Simulation summary

compound	case	functional	remark	IR intensity per cell with the field normal to the surface [km/mol]
hydroxylated α-cristobalite SiO$_2$(101) (single silanols, 4.9 OH/nm²)	band of the N-N stretch of NH2 bonded to Hf and N (mixed with the wag of NH2 bonded to Hf and N; one mode per cell) at the reacting site after the step O-HfCl3* + N2H4 → O-HfCl2(NHNH2)* + HCl (earlier: HfCl4 binds at O-H and loses Cl as HCl), cell covering 1.6 square nanometres	r2SCAN+rVV10	not checked against measurements; the product may have lower forms	0.5
clean Si(111)-2×2 with adatoms	band of the antisymmetric deformation of SiH3 bonded to Si (2 modes per cell) at the reacting site after the step Si2H6(g) → Si2H5* + H* (at an adatom and the nearest rest atom (bare Si and bare Si)), cell covering 1.5 square nanometres	r2SCAN+rVV10	not checked against measurements; this method's intensities are noisy on Si and Ge, and weak ones by twofold or more; the product may have lower forms	38